## clean m-HfO2(001), surface O atom (bonded to 2 Hf, and to B of the adsorbate; level with the adsorbate-free surface's top heavy atom) beside intact adsorbed BF3, surface concentration Γ = 0.95 nm⁻²
r2SCAN on r2SCAN+rVV10 geometries results
remark: the surface is metastable, as it has a lower form; partly dissociated, with a bond stretched by over 18%; at best metastable, as a reacted form is lower; a bond of the surface opens
Bader charge of O (ground state): -1.47 e
Bader charge of O (with the core hole, counting its charge): -0.85 e